DFT results

PBEsol run on LaAu2Si2 [I4/mmm, no. 139], (001) plane strained biaxially by -1.5%, remaining dimensions unchanged finished: density of states within about 0.2 eV of the Fermi energy = 0.258 states/eV per atom, strain energy = 7.320 meV atom⁻¹, mean in-plane stress (negative in compression) = -4.216 GPa